{"formula": "orthorhombic TaNbV2O10", "sg": "Amm2", "xc": "DFT (PBE)", "hole conductivity effective mass (directional harmonic mean) [m_0]": 1.829}